DFT (LDA) gives TaNbO5 in Pmc21 a ΔE$_{mix}$ vs. Pbam Ta$_{2}$O$_{5}$ and Pbam Nb$_{2}$O$_{5}$ of 1.014 meV per atom.